DFT results

SevenNet-0 (machine-learned potential) run on Sc6RhAs2 [P-62m, hexagonal], (10-10)-oriented surface, 19.0 Å thin film finished: surface energy σ = 0.76 J/m^2
DFT-HSE06 run on PtSi [I4/mcm] finished: density of states N(E) averaged over approximately E_F ± 0.2 eV = 0.138 states/eV per atom
GAM run on Au2AgZn4 [R-3m], (0001) surface, 6.9 Å film finished: density of states N(E) averaged over approximately E_F ± 0.2 eV = 0.409 states/eV per atom
DFT-PBEsol run on Nb4Mn4Ni4Al3Ga [P-43m] finished: atomic volume = 13.0 A^3/atom
SG4 run on Au7CuSn8 [P-3m1, trigonal] finished: density of states N(E) averaged over approximately E_F ± 0.4 eV = 0.358 states/eV per atom
rev-vdW-DF2 run on WMo3Se8 [Cm, monoclinic] finished: formation energy from the elements = -0.65 eV/atom
SevenNet-l3i5 (machine-learned potential) run on Ga4AlN2AsP2 [Pm, monoclinic] finished: longitudinal acoustic velocity (polycrystalline average) = 5.422 km s⁻¹, transverse sound velocity v_t of the polycrystalline aggregate = 2.709 km s⁻¹, Debye characteristic temperature from elastic data = 348.6 K
DFT (LDA) run on Ti5In2N3 [R-3m, rhombohedral], Bi(In), substitution level 1/8 finished: density of states N(E) averaged over approximately E_F ± 0.4 eV = 0.560 states/eV per atom
WC run on CaF2 [P-62m, hexagonal], neutral Va(Ca) (site 2 of 2), F-rich limit, 27-atom supercell (remark: doubtful: it includes the strain energy of another functional's geometry) finished: formation energy E_f = 0.91 eV
AM05 run on In4P2AsSb [Cm, monoclinic], Si(As) (site 2 of 2), substitution level 1/4 finished: calculated energy separation between the highest filled and lowest empty states = 0.000 eV
mBJ run on SiC3O8 [C2, monoclinic] (remark: doubtful) finished: hole effective mass (harmonic mean over directions) = 5.601 mₑ
DFT (LDA) run on In2TiO5 [Cmcm, orthorhombic] finished: calculated largest gap near E_F = 2.576 eV, calculated energy separation between the highest filled and lowest empty states = 2.576 eV
mBEEF run on TaNbP2 [Pc, monoclinic], O(P) (next to 1 Nb and 5 Ta), substitution level 1/16 (remark: doubtful: it includes the strain energy of another functional's geometry) finished: substitution energy = -0.16 eV
PET-OMat-S (machine-learned potential) run on Mn2Fe2Co [I4/mmm, tetragonal], Re(Mn), substitution level 1/10 finished: substitution energy = -0.03 eV
DFT-HSE06 run on TaNi3 [P6_3/mmc, hexagonal], neutral Ta(Ni), cell size N_atoms = 24 finished: density of states N(E) averaged over approximately E_F ± 0.4 eV = 0.352 states/eV per atom
r²SCAN+rVV10 run on Ti2WNi [Fm-3m, cubic], neutral Ti(Ni), cell size N_atoms = 32 finished: density of states N(E) averaged over approximately E_F ± 0.4 eV = 0.686 states/eV per atom
DFT-r2SCAN run on ScHfPt4Si2 [Amm2, orthorhombic], neutral Si(Pt) (site 1 of 2), pure-element reservoirs, 32-atom supercell finished: formation energy E_f = 2.14 eV
DFT-r2SCAN run on Pd6InBi2 [P-62m, hexagonal], (10-10)-oriented surface, 6.5 Å thin film finished: mean nearest-neighbour distance = 2.691 Å, film thickness measured between the outermost atomic centers = 4.440 Å, shortest interatomic distance = 2.662 Å
DFT-HSE06 run on FeIr2 [P-3m1, trigonal], (11-20)-oriented surface, 4.0 Å thin film (remark: doubtful: it includes the strain energy of another functional's geometry) finished: surface energy σ = 2.76 J/m^2
DFT-r2SCAN run on Sr2BaCa3N2Sb2 [Fmmm, orthorhombic] finished: bulk modulus B = 53 GPa
DFT-r2SCAN run on YSc3Ni4 [R-3m, rhombohedral], (10-10)-oriented surface, 6.4 Å thin film finished: mean nearest-neighbour distance = 2.597 Å, film thickness measured between the outermost atomic centers = 5.265 Å, shortest interatomic distance = 2.392 Å
DFT-r2SCAN run on Ba3MgTaNbO9 [P3m1, trigonal], neutral Va(Ba) (site 2 of 3), pure-element reservoirs, 30-atom supercell finished: formation energy E_f = 9.88 eV
DFT-PBEsol run on MgBi4O8 [P1], As substituting for Bi (site 3 of 4), 1 in 8 finished: substitution energy = -1.87 eV
DFT (LDA) run on ZrTi2Sn2Se10 [C2/m], sheet, 1 layer (remark: doubtful: it includes the strain energy of another functional's geometry) finished: formation energy from the elements = -0.77 eV/atom